Calculations on the Σ3 (441)/(225)[1-10] ATGB in CsCl-type RuAl with r2SCAN yield a shortest Al-Al distance of 2.49 Å, a shortest Al-Ru distance of 2.42 Å and a shortest Ru-Ru distance of 2.30 Å.

Calculations on a C atom (bonded to 3 H and N; one of 4 alike) of intact adsorbed Zr(NEtMe)4 on clean α-Al2O3(0001) surface (adsorbed at a surface density of 0.73 × 10¹⁴ per cm²) with PBEsol ΔSCF on r2SCAN+rVV10 geometries (remark: its lab check passed, but had no case like this) yield a core-level C 1s binding energy (from the vacuum level of the adsorbate-free surface, calibrated to one measured line) of 290.46 eV.

Calculations on B on Si's site next to Ge on Si's site in diamond cubic Si (Fd-3m) (charge -1, C3v symmetry, local vibrational mode: the highest of 2, 2-fold degenerate) with r2SCAN yield a share of the mode's kinetic energy (on the defect's B) of 0.80, a share of the mode's kinetic energy (on a Si 2.08 Å from the defect's B, the highest in share of 3 such) of 0.06, a share of the mode's kinetic energy (on a Si 2.08 Å from the defect's B, the 2nd highest in share of 3 such) of 0.06 and a share of the mode's kinetic energy (on a Si 2.08 Å from the defect's B, the 3rd highest in share of 3 such) of 0.06.

With HISS, we obtain for N_O in low-density a-InGaZnO4 (4.75 g/cm³) (3-fold O site, pre-defect distances 1.83/1.85 Å to Ga and 1.90 Å to Zn) (remark: a learned potential made the glass; not checked against measurements, and a related check on crystals missed; one site in one model; includes a lasting rearrangement of the glass) a transition level below conduction band (+1/-1) of 1.25 eV and a transition level above valence band (+1/-1) of 2.21 eV.

With rev-vdW-DF2, we obtain for substitutional C at a site 1.8 Å below the Ir(100) surface (carbon relaxes away from the ideal site) (remark: the real surface reconstructs, unlike this one) a height of C above the clean surface's top atoms of 0.36 Å, a displacement of C from the lattice site of 2.19 Å, a distance from C to the nearest Ir of 1.99 Å, a Bader charge of C of -0.53 e and a largest displacement of a host atom of 0.04 Å.

Calculations on HCN adsorbed on the Al(CH3)-precovered (7.5 nm⁻²), Al/Ni-terminated NiAl(110) surface (simulation cell of 0.94 nm² in the surface plane) with rev-vdW-DF2 (remark: this method missed its lab check on clean surfaces; an adsorbed state may be short-lived) yield an adsorption energy (negative if bound) of -0.46 eV and a change in adsorption energy from the clean surface (positive if weaker) of 0.76 eV.

Calculations on the gas-phase reaction Al(N(CH3)2)F2 → AlF2 + N(CH3)2 with a collision-limit estimate on r2SCAN-D4//PBE0-D3(BJ) with Lindemann falloff (remark: not checked against measurements) yield a log10 of an upper bound on the rate constant in s⁻¹ (300 °C, in 100 Pa of N2) of -13.3.

Calculations on an O atom (bonded to 1 Ga and 3 Zn at 1.88 to 2.20 Å) in amorphous indium gallium zinc oxide with an atomic ratio of In:Ga:Zn = 1:1:4 (no defects, quench #1) with r2SCAN (remark: such values missed their lab check; a learned potential made the glass) yield a quadrupole coupling C_Q of ¹⁷O of -2.45 MHz and a field-gradient asymmetry η of 0.34.

Calculations on Al,Ge-codoped polar orthorhombic (Pca2_1) Hf0.5Zr0.5O2 with Al on 6.25% and Ge on 3.12% of the cation sites and compensating vacancies on 1.56% of the O sites (unstressed, one Zr15Hf14Al2GeO63 special quasi-random structure, single-domain, long axis labelled 1, positive 3 along the polarization relative to the fluorite parent phase) with r2SCAN+rVV10 (remark: not checked against measurements) yield an elastic constant C11 of 302 GPa, an elastic constant C22 of 391 GPa, an elastic constant C33 of 397 GPa, an elastic constant C23 of 135 GPa, an elastic constant C13 of 91 GPa and an elastic constant C12 of 124 GPa.

Calculations on the oxidative attack of H2O2 on the Si–Si bond of the SiGe model cluster SiH(GeH3)(SiH3)-SiH3 in aqueous solution (3 additional explicit water molecules, 1 M etchant, stepwise oxidation) with ωB97M-V/C-PCM//B3LYP-D4 (remark: this method missed its lab check) yield a Gibbs energy barrier at 25 °C (largest rise from the reactants or any minimum reached first) of 144.7 kJ/mol and a log10 of the Eyring rate per bond in s⁻¹ (25 °C, 1 mol/L of etchant) of -12.6.

Calculations on a C atom (bonded to H, O and C, and to Mo of the surface) of intact adsorbed benzaldehyde on adsorbate-free Mo(110) (adsorbed at a surface density of 0.89 × 10¹⁴ per cm²) with RPBE ΔSCF on r2SCAN+rVV10 geometries (remark: its lab check passed, but had no case like this) yield a core-level C 1s binding energy (from the Fermi level, calibrated to one measured line) of 285.69 eV.

With PBEsol, we obtain for randomly placed interstitial O atoms in Al3Ti (I4/mmm) (D022 structure, 6.2 per 100 lattice sites) a typical distance from O to the nearest O of 3.01 Å, a typical distance from O to the nearest Ti of 2.10 Å, a typical distance from O to the nearest Al of 1.82 Å, a typical distance from Ti to the nearest Ti of 3.78 Å, a typical distance from Ti to the nearest Al of 2.68 Å and a typical distance from Al to the nearest Al of 2.70 Å.

Calculations on LaNiSi2 (lanthanum nickel silicide) (Cmcm, No. 63) (r2SCAN cell and atomic positions, with b > a > c) with LAK yield a product ρλ of resistivity and mean free path (constant mean free path, along a) of 14.9 ×10⁻¹⁶ Ω m², a product ρλ of resistivity and mean free path (constant mean free path, along b) of 24.1 ×10⁻¹⁶ Ω m², a product ρλ of resistivity and mean free path (constant mean free path, along c) of 11.5 ×10⁻¹⁶ Ω m² and a product ρλ of resistivity and mean free path (constant mean free path, from the conductivity's mean over directions) of 15.4 ×10⁻¹⁶ Ω m².

Calculations on the aqueous cleavage of the Si-O bond of Si(OCH3)2(CH2OC(O)(CH2CH2CH3))-OCH3 by OH⁻ (3 additional explicit water molecules, 1 M etchant, associative mechanism) with PBE0-D3(BJ)/SMD//B3LYP-D4 (remark: this method missed its lab check; the change with temperature is unreliable) yield a log10 of the Eyring rate per bond in s⁻¹ (80 °C, 1 mol/L of etchant) of 0.7.

With ωB97M-V//ωB97X-D3(BJ), we obtain for electron-impact cracking of CH2FBr gas to CH2Br⁺ + F + 2e⁻ a thermochemical threshold energy at 0 K of 13.26 eV.

With DLPNO-CCSD(T)/CBS//B3LYP-D4 plus ωB97M-V/SMD solvation with no outer waters, we obtain for the aqueous equilibrium [AuCl2]⁻ + Cl⁻ ⇌ [AuCl3]²⁻ (remark: the same calculation in ωB97M-V/SMD missed its lab check; the method's mean absolute error on like measurements is 9.5 log units) a log10 of the binding constant at 25 °C of -12.5.

With HSE06, we obtain for N_O–N_O in m-hafnium oxide (charge +3, spin 1/2, on the O site with 3 Hf at a mean 2.08 Å and the O site with 3 Hf at a mean 2.08 Å, about C1 symmetry, nucleus: N with 1 N at 1.18 Å and 3 Hf at 2.33 to 2.84 Å, part of the defect and with the most spin, mean of 2 alike) a net p spin on the atom (in its PAW sphere) of 0.246 electrons.

With r2SCAN, we obtain for Mn on C's site in C (Fd-3m) (in its lowest form at each charge) a relaxation volume (charge 0) of 8.9 Å³, a slope of the formation energy with tensile biaxial strain in the (001) plane (charge 0, minimum over orientations) of -469 meV/%, a slope of the formation energy with tensile biaxial strain in the (001) plane (charge 0, maximum over orientations) of -405 meV/%, a slope of the formation energy with tensile strain under uniaxial stress along [110] (charge 0, minimum over orientations) of -232 meV/% and a slope of the formation energy with tensile strain under uniaxial stress along [110] (charge 0, maximum over orientations) of -200 meV/%.

Calculations on the band of the rock of CH3 bonded to Si (the highest in wavenumber of 3 such; 3 modes per cell) at the reacting site after the step O-H* + SiMe3(OEt) → O-SiMe3* + EtOH on amorphous SiO2 surface with 4.1 OH groups per nm² (lateral cell size 1.5 nm²) with r2SCAN+rVV10 (remark: such values missed their lab check in r2SCAN+rVV10; one small patch, and a learned potential made the glass; the product may have lower forms) yield a harmonic wavenumber (intensity-weighted mean) of 866 cm-1 and a harmonic wavenumber with D in place of H of 756 cm-1.

Calculations on interstitial H near the interface of pseudomorphic Si0.5Ge0.5 on Si(001) (1.4 Å into the Si0.5Ge0.5 from interface 1, bonded to 1 Ge + 1 Si at charge +1, bonded to 1 Si at charge -1, Fermi level at the VBM of Si0.5Ge0.5, against H2 molecules) with HISS (remark: one site in one model; its depth differs with its charge; not checked against measurements) yield a formation energy (charge +1) of 1.23 eV.

With r2SCAN, we obtain for a Ge dangling bond (backed by two Ge and one Si) near the interface of SiO2 on relaxed Si0.25Ge0.75(001) (0.5 Å into the Si0.25Ge0.75 from interface 2, total charge +1, reaction: Ge-H + H on an anion → bare Ge + H2) (remark: one path at one site in one model; only H's modes are counted; the same calculation in HSE06 missed its lab check) a zero-point correction to the forward barrier (with hydrogen) of -0.146 eV, a zero-point correction to the forward barrier (with deuterium) of -0.104 eV, a zero-point correction to the reverse barrier (with hydrogen) of -0.019 eV, a zero-point correction to the reverse barrier (with deuterium) of -0.014 eV, a zero-point correction to the reaction energy (with hydrogen) of -0.127 eV and a zero-point correction to the reaction energy (with deuterium) of -0.090 eV.

Calculations on the unimolecular decomposition of TiOBr2(g) to TiOBr(g) and Br(g) with PBE0-D3(BJ)//ωB97X-D3(BJ) (remark: not checked against measurements) yield a bond dissociation energy at 0 K of 3.81 eV.

With r2SCAN, we obtain for an O atom (neighbours Ga at 1.92 Å (which has 4 O), Ga at 1.97 Å (4 O), In at 2.18 Å (5 O); 2.51 Å from the defect) at an O vacancy (charge +2; the missing O was bonded to 1 In and 2 Ga; nearest metals Ga at 2.3 Å, In at 2.3 Å, Ga at 2.8 Å, Ga at 3.2 Å and Ga at 3.2 Å) in amorphous indium gallium zinc oxide with an atomic ratio of In:Ga:Zn = 1:3:2 (remark: such values missed their lab check; a learned potential made the glass) a quadrupole coupling C_Q of ¹⁷O of 6.17 MHz and a field-gradient asymmetry η of 0.56.

With HSE06, we obtain for nitrogen on the oxygen site with added hydrogen near the interface of a-HfO2 on a-In3GaZn2O8 (6.4 angstroms inside the In3GaZn2O8 (amorphous) from interface 1) (remark: one site in one model; a metastable level; the glass itself may hold the carrier; the passivant doesn't stay bonded at the defect; this method missed its lab check) a transition level above valence band of amorphous In3GaZn2O8 (+1/0) of 0.93 eV.

With r2SCAN, we obtain for P42/mnm SnO2 with [H_O] = 1.7×10²¹ cm⁻³ (3.12% of O sites) (regularly spaced neutral dopants, constrained to the pristine r2SCAN cell, no SO coupling) (remark: not checked against measurements) a spectral weight kept by the unfolded band (at the Fermi surface) of 68 %, a share of the band on H (at the Fermi surface) of 0.8 % and a share of the band on the replaced atom before doping (at the Fermi surface) of 1.5 %.

Calculations on HfCl4 adsorbed on a full inhibitor layer of butanethiol (bound by BuSH → C4H9S* + ½ H2; 5.4 per nm²) on bare Pt(111) (1.67 nm² cell) with r2SCAN+rVV10 yield a shortest distance from the molecule's Hf to an inhibitor's H of 2.86 Å, a height of the precursor's Hf above the undisturbed layer's top heavy atom of 2.6 Å and a net Bader charge of the adsorbed molecule of 0.00 e.

With HSE06, we obtain for the H interstitial near the SiO2/4H-SiC(1-100) interface (amorphous SiO2 layer, 5.6 Å away from interface 2, bonded to 1 oxygen when the charge is +1 and to 1 silicon when it is -1) (remark: one site in one model; a metastable level; the H stays a proton, with its electrons on the stack's own atoms; this method missed its lab check; includes rebonding) a mass-weighted displacement ΔQ between the charge states (0/-1) of 7.4 amu^½ Å.

With optB88-vdW//rev-vdW-DF2, we obtain for I adatom on Ru(0001) (remark: the same calculation in rev-vdW-DF2 missed its lab check on binding energies) a harmonic free energy of adsorption at 10 Pa (200 °C) of -2.59 eV, a harmonic free energy of adsorption at 10 Pa (300 °C) of -2.38 eV and a harmonic free energy of adsorption at 10 Pa (400 °C) of -2.18 eV.

With HSE06-D3(BJ) on r2SCAN+rVV10 geometries, we obtain for one He atom on free-standing monolayer 1H-WS2 with two S vacancies, one in each face and as close as they can be (in its physisorption well) a computed gap between the filled and empty levels at Γ (in a periodic sheet of 79 atoms) of 1.82 eV.

Calculations on a surface O atom (bonded to 3 Zr, and to Hf of the adsorbate; 0.5 Å below the adsorbate-free surface's top heavy atom) beside the adsorbed product of the step Hf(NEtMe)4 → Hf(NEtMe)3* + NEtMe* on bare monoclinic-phase ZrO2 (-111) substrate (adsorbed at a surface density of 0.75 × 10¹⁴ per cm²) with r2SCAN+rVV10 (remark: the product may have lower forms) yield a shortest bond length O-Zr of 2.21 Å, a longest bond length O-Zr of 2.30 Å and a bond length O-Hf (to the adsorbate) of 2.44 Å.

With LAK on r2SCAN geometries, we obtain for a Ga atom (bonded to 4 O; 2.74 Å from the defect) at an O vacancy (charge +2; the missing O was bonded to 1 In, 1 Ga and 1 Zn; nearest metals Zn at 2.1 Å, Ga at 2.7 Å, In at 2.9 Å, Zn at 3.4 Å and Ga at 3.5 Å) in amorphous indium gallium zinc oxide with an atomic ratio of In:Ga:Zn = 1:2:1 (remark: such values missed their lab check; a learned potential made the glass; includes a lasting rearrangement of the glass) a quadrupole coupling C_Q of ⁷¹Ga of 26.8 MHz.

Calculations on polar o-Hf0.5Zr0.5O2 with 18.8% of the cations replaced by Cr and 4.69% of the O sites left vacant as compensation (σ = 0, single SQS configuration, Hf13Zr13Cr6O61) with HSE06 (remark: not checked against measurements; uncertain, as one strain is very soft) yield a Hill bulk modulus of 142 GPa and a Hill shear modulus of 74 GPa.